{"compound": "1T-chromium ditelluride", "system": "in the unit cell of RhTe2", "method": "r2SCAN+rVV10", "Fermi-level density of states [states/eV per atom]": 0.549, "⟨vF⟩ [10⁵ m/s]": 5.801, "spin polarisation in the vicinity of the Fermi level [%]": 6.43, "highest spin moment of any atom [μ_B]": 3.121}
{"compound": "Mn2FeCo", "space_group": "P4/mmm, tetragonal", "system": "under uniaxial strain of +2% in the [001] direction", "method": "DFT (LDA)", "Fermi-level density of states [states/eV per atom]": 1.133, "⟨vF⟩ [10⁵ m/s]": 2.111, "spin polarisation in the vicinity of the Fermi level [%]": 73.28, "highest spin moment of any atom [μ_B]": 2.035}
{"compound": "ordered Nb0.5Ta0.5", "space_group": "Cmmm, orthorhombic", "system": "in the unit cell of NbW", "method": "PW91", "Fermi-level density of states [states/eV per atom]": 1.297, "⟨vF⟩ [10⁵ m/s]": 5.754}
{"compound": "Co2Cu2InTl", "space_group": "P-6m2, hexagonal", "method": "DFT-PBE", "Fermi-level density of states [states/eV per atom]": 0.617, "spin polarisation in the vicinity of the Fermi level [%]": -32.57, "highest spin moment of any atom [μ_B]": 1.284}
{"compound": "Hf4In2BO", "space_group": "P-3m1, trigonal", "method": "AM05", "Fermi-level density of states [states/eV per atom]": 0.489}
{"compound": "BiGaSe2Te", "space_group": "R3m, rhombohedral", "method": "DFT (LDA)", "Fermi-level density of states [states/eV per atom]": 0.089}
{"compound": "tetramanganese nitride (Mn4N)", "space_group": "Pm-3m, cubic", "system": "under biaxial strain of +2.4% in the (111) plane", "method": "DFT-r2SCAN", "Fermi-level density of states [states/eV per atom]": 0.760, "spin polarisation in the vicinity of the Fermi level [%]": 28.30, "highest spin moment of any atom [μ_B]": 3.553, "experimental value": "unstrained Mn4N (ε, Pm-3m): ordered moment = 3.85 μB (for Mn, 77 K, corner site Mn I (0,0,0), neutron diffraction)"}
{"compound": "VNiCu", "space_group": "Imm2, orthorhombic", "method": "DFT-r2SCAN", "Fermi-level density of states [states/eV per atom]": 0.608, "⟨vF⟩ [10⁵ m/s]": 3.900}
{"compound": "LiVSe2", "space_group": "R-3m, rhombohedral", "system": "under 4 GPa", "method": "DFT-PBE", "Fermi-level density of states [states/eV per atom]": 1.320, "⟨vF⟩ [10⁵ m/s]": 0.893, "spin polarisation in the vicinity of the Fermi level [%]": 99.96, "highest spin moment of any atom [μ_B]": 1.776}
{"compound": "ErVC2", "space_group": "R-3m, rhombohedral", "system": "in the unit cell of ErNbC2", "method": "DFT-PBEsol", "Fermi-level density of states [states/eV per atom]": 1.954, "⟨vF⟩ [10⁵ m/s]": 0.957, "spin polarisation in the vicinity of the Fermi level [%]": -85.69, "highest spin moment of any atom [μ_B]": 2.691}
{"compound": "ordered Ta0.5Nb0.5C", "space_group": "P-6m2, hexagonal", "system": "under biaxial strain of +1.5% in the (10-10) plane", "method": "DFT-PBEsol", "Fermi-level density of states [states/eV per atom]": 0.825, "⟨vF⟩ [10⁵ m/s]": 3.629, "strain energy Es [meV atom⁻¹]": 10.01, "average in-plane stress (σxx + σyy)/2 (tensile > 0) [GPa]": 9.520}
{"compound": "PbRu2HfO6", "space_group": "P4/mmm", "method": "DFT (LDA)", "Fermi-level density of states [states/eV per atom]": 0.562}
{"compound": "CoPd3", "space_group": "P-6m2, hexagonal", "system": "under 2 GPa", "method": "DFT-PBE", "Fermi-level density of states [states/eV per atom]": 1.271, "spin polarisation in the vicinity of the Fermi level [%]": -34.24, "highest spin moment of any atom [μ_B]": 2.031, "experimental value": "CoPd3 (phase not stated) at ambient pressure: ordered moment = 2 μB (for Co, neutron diffraction)"}
{"compound": "PbCdO2", "space_group": "P4/mmm", "method": "DFT-PBEsol", "Fermi-level density of states [states/eV per atom]": 0.100}
{"compound": "VSeTe", "space_group": "P-3m1", "system": "on the lattice of MoSeTe", "method": "optB88-vdW", "Fermi-level density of states [states/eV per atom]": 0.186, "spin polarisation in the vicinity of the Fermi level [%]": -59.52, "highest spin moment of any atom [μ_B]": 0.940}
{"compound": "VSSe", "space_group": "P-3m1, trigonal", "method": "DFT-PBE", "Fermi-level density of states [states/eV per atom]": 0.223, "spin polarisation in the vicinity of the Fermi level [%]": -38.00, "highest spin moment of any atom [μ_B]": 1.049}
{"compound": "L12 Pt3In", "system": "under biaxial strain of -0.8% in the (111) plane", "method": "DFT-r2SCAN", "Fermi-level density of states [states/eV per atom]": 0.742, "⟨vF⟩ [10⁵ m/s]": 4.143}
{"compound": "LaYPt4Ge4", "space_group": "P4mm, tetragonal", "system": "in the unit cell of LaYPt4Si4", "method": "DFT-PBEsol", "Fermi-level density of states [states/eV per atom]": 0.558}
{"compound": "Ti2CN", "space_group": "P4/mmm, tetragonal", "system": "under uniaxial strain of +2% in the [100] direction", "method": "DFT-PBEsol", "Fermi-level density of states [states/eV per atom]": 0.312, "⟨vF⟩ [10⁵ m/s]": 6.046, "strain energy Es [meV atom⁻¹]": 5.648, "uniaxial stress σ (positive in tension) [GPa]": 9.434}
{"compound": "Sr2ZrVO6", "space_group": "P4/mmm, tetragonal", "system": "biaxially strained by +4.5% in the (001) plane, cell otherwise fixed", "method": "WC", "Fermi-level density of states [states/eV per atom]": 0.288, "spin polarisation in the vicinity of the Fermi level [%]": 100, "highest spin moment of any atom [μ_B]": 0.995}
{"compound": "SnPtSe4", "space_group": "C2/m", "method": "PBE+D3(BJ)", "Fermi-level density of states [states/eV per atom]": 0.110}
{"compound": "zinc germanium nitride (ZnGeN2)", "space_group": "P-6m2, hexagonal", "system": "in the unit cell of ZnSiN2", "method": "PBE+D3(BJ)", "Fermi-level density of states [states/eV per atom]": 0.291}
{"compound": "BaPb", "space_group": "Cmcm, orthorhombic", "method": "DFT (LDA)", "Fermi-level density of states [states/eV per atom]": 0.400, "⟨vF⟩ [10⁵ m/s]": 3.877}
{"compound": "TaSnSe4", "space_group": "P2/m, monoclinic", "system": "under uniaxial strain of +4.5% in the [001] direction, other dimensions fixed", "method": "DFT-r2SCAN", "Fermi-level density of states [states/eV per atom]": 0.468}